When the Hf$_\text{Al}$–Hf$_\text{Al}$ complex in wurtzite AlN (spin-1/2 center with charge -1, near-Cs symmetry) is calculated with hybrid DFT (HSE06), the integrated spin density summed over all Al sites is 0.23 electrons, the integrated spin density summed over all Hf sites is 0.50 electrons and the integrated spin density summed over all N sites is 0.27 electrons.

When the F$_\text{O}$–N$_\text{O}$ complex in corundum (Al$_2$O$_3$) (q = +1, S = 1/2, approximately C1 symmetry) is calculated with DD-PBE0 on HSE06 geometries, the integrated spin density summed over all Al sites is 0.03 electrons, the integrated spin density summed over all F sites is 0.00 electrons, the integrated spin density summed over all N sites is 0.83 electrons and the integrated spin density summed over all O sites is 0.14 electrons.

When Al on Ga's site next to Li on Ga's site in wurtzite GaN (P63mc) (charge 0, spin 1, about C1 symmetry) is calculated with hybrid DFT (HSE06), the integrated spin density summed over all Al sites is 0.00 electrons, the integrated spin density summed over all Ga sites is -0.04 electrons, the integrated spin density summed over all Li sites is 0.06 electrons and the integrated spin density summed over all N sites is 1.98 electrons.

When the Al$_\text{Hf}$–Sc$_\text{Hf}$ complex in ferroelectric orthorhombic HfO$_2$ (q = -1, S = 1/2, approximately C1 symmetry) is calculated with r2SCAN on HSE06 geometries (remark: this charge is never the stable one; the electron may be partly the host's own), the integrated spin density summed over all Al sites is -0.01 electrons, the integrated spin density summed over all Hf sites is -0.01 electrons, the integrated spin density summed over all O sites is 1.02 electrons and the integrated spin density summed over all Sc sites is 0.00 electrons.